{"formula": "V5Se2S2", "sg": "C2/m", "case": "+1.2% biaxial strain in the (001) plane", "xc": "HSE06", "volume per atom [Å³ per atom]": 15}
{"formula": "MgVF5 (magnesium vanadium fluoride)", "sg": "No. 15", "xc": "Hartree-Fock", "net magnetization [μB per atom]": 0.3}
{"formula": "Sr-Mg-Ga-Sn compound Sr2Mg3GaSn4", "sg": "No. 115", "xc": "PBEsol", "remark": "doubtful", "density of states within about 0.2 eV of the Fermi energy [states/eV per atom]": 0.260}
{"formula": "γ''-NbNi3", "case": "ε_[001] = -2%, uniaxial", "xc": "PBEsol+DMFT", "largest screened d-shell local moment in the paramagnetic phase [μ_B]": 0.090, "highest instantaneous on-site magnetic moment of the d electrons [μ_B]": 1.743, "mass enhancement m*/m": 1.266}
{"formula": "C10H8Br2Cl2N2Pd", "sg": "No. 2", "case": "at a pressure of 2 GPa", "xc": "LDA", "remark": "doubtful", "CBM effective mass [mₑ]": 5.26}
{"formula": "Ru3Cu2Co2", "sg": "C2/m", "xc": "MACE-MPA-0 (machine-learned potential)", "remark": "without LO-TO splitting", "highest optical phonon frequency at Γ [1/cm]": 215}
{"formula": "In4NSb3", "sg": "No. 121", "xc": "PET-OMAD-S (machine-learned potential)", "bulk modulus B [GPa]": 53}
{"formula": "Zr5CrN6 (zirconium chromium nitride)", "sg": "No. 12", "xc": "PET-OMat-S (machine-learned potential)", "remark": "not the ground state", "volume per atom [Å³ per atom]": 12}
{"formula": "Y2CoPt3Si4", "sg": "P-4m2", "xc": "vdW-DF-C09", "net magnetization [μB per atom]": 0.1}
{"formula": "EuCo4P3 (europium cobalt phosphide)", "sg": "No. 123", "xc": "HSE06", "density of states within about 0.2 eV of the Fermi energy [states/eV per atom]": 0.262, "spin polarization ratio near the Fermi energy [%]": 5.13, "highest spin moment of any atom [μ_B]": 6.854}
{"formula": "C4SiSn5", "sg": "No. 8", "case": "at a pressure of 16 GPa", "xc": "r²SCAN", "density of states within about 0.2 eV of the Fermi energy [states/eV per atom]": 0.292}
{"formula": "NaCdPbSb (sodium cadmium lead antimonide)", "sg": "No. 216", "xc": "r²SCAN", "mass per unit volume [g/cc]": 6.789, "mean distance to the closest neighbouring atom [Å]": 3.329, "a-axis lattice constant [Å]": 7.688, "average distance from the Cd site to its 8 nearest neighbors [Å]": 3.329}
{"formula": "CaIn2BaCl6 (calcium indium barium chloride)", "sg": "No. 146", "case": "keeping the CaIn2PbCl6 lattice", "xc": "AM05", "calculated Eg (direct) [eV]": 3.740}
{"formula": "MoCu5", "sg": "P-62m", "xc": "HISS", "calculated bandgap [eV]": 0.0}
{"formula": "CoIrNi2Si4 (cobalt iridium nickel silicide)", "sg": "No. 25", "xc": "r²SCAN", "remark": "doubtful: it includes the strain energy of another functional's geometry", "formation energy from the elements [eV per atom]": -0.4}
{"formula": "C18H10F6", "sg": "No. 2", "case": "at a pressure of 6 GPa", "xc": "HSE06+D3", "longest F bond length in the first coordination shell [Å]": 1.343, "volume strain εV [%]": -20.68}
{"formula": "Pb2AlNbO6 (lead aluminum niobium oxide)", "sg": "No. 225", "xc": "HSE06", "a-axis lattice constant [Å]": 7.827, "mass per unit volume [g/cc]": 8.732, "mean distance to the closest neighbouring atom [Å]": 2.103, "shortest bond length from Al to its first coordination sphere [Å]": 1.931, "longest Al bond length in the first coordination shell [Å]": 1.931}
{"formula": "B2 burnt lime", "case": "at a pressure of 2 GPa", "measured": "CaO (NaCl type, Fm-3m) at ambient pressure: band gap 7.0 eV (approximate value)", "xc": "HSE06", "calculated bandgap [eV]": 4.5}
{"formula": "Hf-Mn-Fe compound Hf2MnFe3", "sg": "No. 166", "xc": "r²SCAN", "density of states within about 0.2 eV of the Fermi energy [states/eV per atom]": 0.401, "spin polarization ratio near the Fermi energy [%]": 30.43, "highest spin moment of any atom [μ_B]": 2.760}
{"formula": "Mg3Nb6O11 (magnesium niobium oxide)", "sg": "No. 164", "case": "ε_biax = +0.75% in the (10-10) plane", "xc": "LC-ωPBE", "calculated bandgap [eV]": 6.4}
{"formula": "Zr-Mn-Pd compound ZrMn2Pd9", "sg": "No. 123", "xc": "r²SCAN", "net magnetization [μB per atom]": 0.8}
{"formula": "Ba2MgMnO6 (barium magnesium manganese oxide)", "sg": "No. 225", "xc": "CHGNet 0.3.0 (machine-learned potential)", "lowest q = 0 optical phonon frequency ν_opt (minus sign if imaginary) [1/cm]": 91.01}
{"formula": "Ge4N8SiSn", "sg": "No. 6", "case": "shear strain of +3.6% between the [100] and [010] directions", "xc": "r²SCAN", "calculated bandgap [eV]": 2.4}
{"formula": "Ti-Ru-In compound Ti2Ru2In", "sg": "No. 127", "xc": "r²SCAN", "reflectance at 589 nm [%]": 56.49, "589 nm extinction coefficient": 3.454, "refractive index at 193 nm": 0.974, "193 nm extinction coefficient": 2.360}